Within hybrid DFT (HSE06), a pair made of an indium-site vacancy and a silicon dopant on a gallium site (V$_{\mathrm{In}}$–Si$_{\mathrm{Ga}}$) in IGZO (#10) (Ga and Zn ordered in rows, charge -1, spin 1/2, on the In site with 6 O at a mean 2.19 Å, about C1 symmetry, nucleus: In with 6 O at 2.13 to 2.23 Å, 5.1 Å from the atom with the most spin) (remark: the sign means little, as η is near 1) is found to have an e²Qq/h of ¹¹⁵In of -159 MHz and a η$_{EFG}$ of 0.95.
A copper dopant on an indium site (Cu$_{\mathrm{In}}$) in c-indium oxide (charge 0, spin 1, on the In site with 6 O at a mean 2.18 Å, about S6 symmetry, nucleus: In with 6 O at 2.18 to 2.19 Å, 5.07 Å from the atom with the most spin, mean of 6 alike) was studied in hybrid DFT (HSE06), where its e²Qq/h of ¹¹⁵In equals 155 MHz, its η$_{EFG}$ equals 0.09 and its Voronoi spin population of the atom equals 0.000 electrons.